DFT results

An ordered monolayer of the phosphonic acid C11H23O3P (R-PO(OH)2 → RPO3H* + ½ H2, R = undec-10-enyl) on clean Pt(111) (4.28 molecules per nm², 2 per cell) was studied in rev-vdW-DF2 (remark: this kind of calculation missed its lab check), where its monolayer thickness (from the uncoated surface's top atom to the molecules', not counting H) equals 13.5 Å. An ordered monolayer of the phosphonic acid C6H2F5O3P (R-PO(OH)2 → RPO3H* + ½ H2, R = pentafluorophenyl) on bare W(110) (2.83 molecules per nm², 1 per cell) was studied in rev-vdW-DF2 (remark: this kind of calculation missed its lab check), where its monolayer thickness (from the uncoated surface's top atom to the molecules', not counting H) equals 8.7 Å. Within rev-vdW-DF2, an ordered monolayer of the carboxylic acid C9H18O2 (R-COOH → RCOO* + H*, R = octyl, H* on a surface anion) on unpassivated (110) face of rutile-structured TiO2 (5.23 molecules per nm², 2 per cell) (remark: this kind of calculation missed its lab check; sensitive to the slab's thickness; not every molecule is bonded to the surface; protons moved, so the layer isn't quite the equation's product) is found to have a monolayer thickness (from the uncoated surface's top atom to the molecules', not counting H) of 11.3 Å. Within rev-vdW-DF2, an ordered monolayer of the carboxylic acid C7H5F9O2 (R-COOH → RCOO* + ½ H2, R = 1H,1H,2H,2H-perfluorohexyl) on clean Ru(0001) (3.17 molecules per nm², 2 per cell) (remark: this kind of calculation missed its lab check) is found to have a monolayer thickness (from the uncoated surface's top atom to the molecules', not counting H) of 10.4 Å. An ordered monolayer of the phosphonic acid C12H11O3P (R-PO(OH)2 → RPO3H* + H*, R = biphenyl-4-yl, H* on a surface anion) on clean GaN(10-10) (3.04 molecules per nm², 1 per cell) was studied in rev-vdW-DF2 (remark: this kind of calculation missed its lab check; protons moved, so the layer isn't quite the equation's product), where its monolayer thickness (from the uncoated surface's top atom to the molecules', not counting H) equals 9.0 Å. Within rev-vdW-DF2, an ordered monolayer of the carboxylic acid C13H26O2 (R-COOH → RCOO* + ½ H2, R = dodecyl) on clean Al(111) (4.84 molecules per nm², 1 per cell) (remark: this kind of calculation missed its lab check) is found to have a monolayer thickness (from the uncoated surface's top atom to the molecules', not counting H) of 15.3 Å. An ordered monolayer of the carboxylic acid C5H10O2 (R-COOH → RCOO* + ½ H2, R = butyl) on clean Ti(0001) (5.39 molecules per nm², 2 per cell) was studied in rev-vdW-DF2 (remark: this kind of calculation missed its lab check; r2SCAN+rVV10's magnetism here may be an artefact; a carboxylate has bent over, and binds through its carbon too; without spin, though the layer may be magnetic), where its monolayer thickness (from the uncoated surface's top atom to the molecules', not counting H) equals 6.2 Å. An ordered monolayer of the carboxylic acid C12H24O2 (R-COOH → RCOO* + ½ H2, R = undecyl) on bare Ag(111) (5.56 molecules per nm², 2 per cell) was studied in rev-vdW-DF2 (remark: this kind of calculation missed its lab check), where its monolayer thickness (from the uncoated surface's top atom to the molecules', not counting H) equals 15.5 Å. Within rev-vdW-DF2, an ordered monolayer of the thiol C11H24S (R-SH → RS* + ½ H2, R = undecyl) on clean NiAl(110) (3.46 molecules per nm², 2 per cell) (remark: this kind of calculation missed its lab check) is found to have a monolayer thickness (from the uncoated surface's top atom to the molecules', not counting H) of 10.6 Å. An ordered monolayer of the phosphonic acid C8H19O3P (R-PO(OH)2 → RPO3H* + ½ H2, R = octyl) on clean Pd(111) (3.81 molecules per nm², 1 per cell) was studied in rev-vdW-DF2 (remark: this kind of calculation missed its lab check; r2SCAN+rVV10's magnetism here may be an artefact; without spin, though the layer may be magnetic), where its monolayer thickness (from the uncoated surface's top atom to the molecules', not counting H) equals 9.6 Å. An ordered monolayer of C6H6O (R-OH → RO* + ½ H2, R = phenyl) on clean Ir(111) (4.49 molecules per nm², 2 per cell) was studied in rev-vdW-DF2 (remark: this kind of calculation missed its lab check), where its monolayer thickness (from the uncoated surface's top atom to the molecules', not counting H) equals 5.0 Å. An ordered monolayer of the alkyne C6H10 (R-C≡CH → RCC* + ½ H2, R = butyl) on clean Au(111) (4.58 molecules per nm², 1 per cell) was studied in rev-vdW-DF2 (remark: this kind of calculation missed its lab check; without the herringbone reconstruction), where its monolayer thickness (from the uncoated surface's top atom to the molecules', not counting H) equals 6.3 Å.